Computed values

| Compound | Space group | System | Functional | Remark | Result |
|---|---|---|---|---|---|
| Cd5Pt | P-6m2 | - | DFT-LDA | - | average DOS within approximately ±0.2 eV of the Fermi level 0.308 states/eV per atom |
| V2TiZrSi2 | P4mm | on the lattice of ZrTiTa2Si2 | WC | - | average DOS within approximately ±0.2 eV of the Fermi level 0.622 states/eV per atom |
| GaInPSb | P2221 | on the lattice of InGaPAs | DFT (PBEsol) | doubtful: the gap is so narrow that the bands may be crossed or inverted | computed electronic band gap 0.0 eV |
| Ga4HgSb4Te | R3m | - | PET-OMat-S (machine-learned potential) | - | bulk modulus B 40 GPa |